Calculated properties

Crystal  Symmetry  Case  Theory  Calculated band gap [eV]
RbKTl2Cu4Te4  No. 12  -  r²SCAN  0.70
In2Al2AsSb3  No. 25  -  vdW-DF2  0.00
SrAg2Te2  No. 69  -  r2SCAN0  2.19
Zr5NbN6  P-6m2  -  HSEsol  0.00
Mg2Pb3S3Se2  No. 166  (10-10) biaxial strain, ε∥ = +2%, ε⊥ = 0  HSE06  1.07
Pd2NiSn  No. 123  -  MS-B86bl  0.00
SnTi2S5Se  Cm  -  HSE06  0.89
H4PbNCl3  No. 146  at 12 gigapascals  evGW0@r2SCAN  5.23